* K3BO3 (space group P63/m): MACE-MPA-0+D3(BJ) (machine-learned potential) atomic volume 23.4 Å3/atom
* RbKLaYO4 (space group P2/m): LDA directional harmonic mean hole mass ⟨1/mh*⟩⁻¹ 1.108 m_0, arithmetic mean of the Voigt and Reuss shear moduli 47.27 GPa, modulus of elasticity (Hill average) 120.1 GPa, maximum zone-centre phonon frequency ω_max of the modelled cell 489.4 cm-1, excess enthalpy over a mechanical mixture of P2/m K2LaYO4 and P2/m Rb2LaYO4 0.173 meV atom⁻¹, Hill-averaged Poisson ratio 0.270
* MgCdCu (space group P4/nmm): AM05 electronic density of states near the Fermi level (within about 0.2 eV) 0.237 states/eV per atom
* K2Li2TiSe4 (space group C222): MS-PBEl atomic volume 28.8 Å3/atom
* ordered KBa0.5Sr0.5Sb (space group P-4m2): SCAN+rVV10 calculated band-gap energy 1.39 eV
* Ta2TiRh9 (space group P-3m1): PET-OMat-S (machine-learned potential) atomic volume 14.6 Å3/atom
* TiZnAl (space group P-6m2), on the lattice of TiZnGa: r2SCAN ρ(300 K) 27.1 μΩ·cm
* WMoN (space group Imma): PBEsol+DMFT largest local d moment surviving at long times in the paramagnet 0.055 μB, largest equal-time local magnetic moment of any d shell 1.733 μB, mass enhancement m*/m 1.087
* O (space group Cmcm): rVV10 minimum optical phonon frequency ω_min at the Γ point (imaginary modes negative) 100.6 cm-1
* CsTiO6Cl (space group P312), ε_biax = +2.4% in the (0001) plane: r2SCAN atomic volume 16.0 Å3/atom
* Ni5In (space group P-62m): r2SCAN (remark: doubtful) K0 173 GPa
* double perovskite Ba2ZnWO6, ε_biax = +1.2% in the (110) plane: HSE06 calculated band-gap energy 4.53 eV